compound & symmetry & case & theory & remark & E_vac − E_F [eV] \\
\hline
Sc5SnTe5 & C2/m & (010) surface, 8.7 Å film & WC & - & 3.78 \\
BaFe2H6(10-11) surface & No. 191 & 12.3 Å thick film & r2SCAN+rVV10 & - & 3.56 \\
LaNiSiN(100) surface & No. 129 & 7.6 Å thick film & DFT-HSE06 & - & 2.75 \\
Sc3CuO(110) surface & No. 63 & 6.3 Å thick film & HISS & - & 3.00 \\
RhPd(10-10) surface & No. 164 & 9.4 Å thick film & r2SCAN+SOC & - & 5.07 \\
YAu3Ga2(100) surface & No. 12 & 22.9 Å thick film & DFT-PBEsol & - & 4.56 \\
Au2Cu(001) surface & No. 139 & 11.4 Å thick film & TASK & - & 4.59 \\
Ni5Si & - & (010)-oriented film, roughly 11 Å in thickness, outermost Ni sites occupied by Pt & MS1 & doubtful & 5.15 \\
TaNbAgS4 & No. 156 & freestanding sheet, 1L & HSE06+D3(BJ) & doubtful & 6.02 \\
ZrPtGa2(001) surface & No. 62 & 9.8 Å thick film & DFT-r2SCAN & - & 4.01 \\
CaRuCuSi2 & - & (100)-oriented film, roughly 8 Å in thickness, outermost Ca sites occupied by La & HSE12s & - & 3.66 \\
YCrO4(110) surface & No. 141 & 7.5 Å thick film & DFT-PBEsol & - & 4.79 \\
Ti2V2C3N(11-20) surface & No. 166 & 5.9 Å thick film & DFT-PBEsol & - & 4.09 \\
NiAuSn6(10-10) surface & No. 148 & 3.7 Å thick film & DFT-r2SCAN & - & 4.45 \\
NbNi(110) surface & No. 123 & 3.8 Å thick film & DFT-r2SCAN & - & 3.92 \\
AuAg5Zn6(010) surface & No. 65 & 13.1 Å thick film & DFT-PBEsol & - & 4.67 \\